First-principles data

Task: estimate the MACE-MPA-0 (machine-learned potential) result for CoCuGa2 (space group I-4m2).
Answer: VRH shear modulus G 43.98 GPa, isotropic Young's modulus in the Voigt–Reuss–Hill (VRH) scheme 118.8 GPa and Poisson's ratio (Voigt–Reuss–Hill average) 0.351

Q: What does GGA-PBEsol give for Na2LiTaS4 (space group P-42m)?
A: The VRH shear modulus G is 4.50 GPa, the isotropic Young's modulus in the Voigt–Reuss–Hill (VRH) scheme is 11.69 GPa, the elastic stiffness coefficient c11 is 25.12 GPa, the elastic stiffness coefficient c12 is 2.34 GPa and the elastic stiffness coefficient c13 is 1.70 GPa.